When Chevrel phase Mo6TmSe8 is calculated with r2SCAN meta-GGA, the principal component of the electric field gradient at the molybdenum site is 3.31 ×10²¹ V/m², the Mo quadrupolar asymmetry parameter ηQ is 0.88, the magnitude of the Mo quadrupole coupling constant is 1.76 MHz and the position of the highest-frequency peak in the molybdenum NQR spectrum is 0.475 MHz.